Calculated properties

Compound	Space group	Theory	Remark	Result
Ge1 Pd2 Pt2 Si3	Pm, No. 6	DFT-PBE	doubtful: it includes the strain energy of another functional's geometry	formation enthalpy -0.51 eV atom⁻¹
Ru3 W1	P63/mmc, No. 194	rSCAN	-	calculated E_g 0.00 eV